Within RPBE//r2SCAN+rVV10, the etch step (*Si)Si(OH)3 + H2O(g) + NH3(g) → *SiH + NH3(g) + Si(OH)4(g) (H2O breaking the last Si-Si back bond, with NH3 as the proton's relay; once the site has reacted with 2 H2O) on Si(100)-(2×1) passivated with one H per dimer atom (two per dimer) (A = 1.18 nm² per surface cell) (remark: r2SCAN+rVV10 missed its lab check on barriers) is found to have an E$_{a}$ from the adsorbed state of 0.92 eV, a saddle-point energy relative to the separated reactants of 0.47 eV, a reverse activation energy from the adsorbed products of 1.80 eV and an overall energy barrier, desorption included (largest energy rise from any state to any later state) of 0.92 eV.
Within optB88-vdW//r2SCAN+rVV10, the reaction BuSH → SBu* + H* (by S-H scission, opening one of the surface's Si-O bonds; BuSH = butanethiol) on methylated a-SiO$_{2}$ representing SiOCH, with surface densities of 2.8 nm⁻² for Si-CH$_{3}$ and 1.4 nm⁻² for OH (slab cell with a surface area of 1.45 nm²) (remark: r2SCAN+rVV10 missed its lab check on barriers; one patch of a glass that a learned potential made; the slab may have a lower form) is found to have an activation barrier relative to the adsorbed state of 1.50 eV and a ΔE‡ relative to the separated reactants of 0.53 eV.